formula; symmetry; case; method; remark; VBM depth below vacuum (semi-local functional) [eV]; semilocal EA [eV]
trigonal In2Ga2O11As2; P321; (0001) slab; r2SCAN+rVV10; -; 9.66; 8.03
monoclinic Sn2Mg6NaK2RbO12; C2/m; (001) slab; r²SCAN; -; 1.19; -2.84
orthorhombic MgYCsTe3; Cmcm; (010) slab; r2SCAN+rVV10; -; 3.06; 1.04
La6Si2O3N6; P-1; (010) surface; r2SCAN+rVV10; about 0.6 eV less on a face of like energy; 2.81; 2.27
CdGa3As3Te; P63mc; (10-10) surface, against: TiO2; r²SCAN; -; 4.96; 4.33
Mn(SO4)(SeO3); P-3; (0001) surface; r2SCAN+rVV10; -; 9.73; 8.02
orthorhombic CuLi2Cs3SeS2; Pmmn; (001) slab; r2SCAN+rVV10; -; 1.16; -0.42
tetragonal GaRbTe2; I4/mcm; (110) slab; r2SCAN+rVV10; about 2.2 eV more on a face of like energy; 3.12; 2.03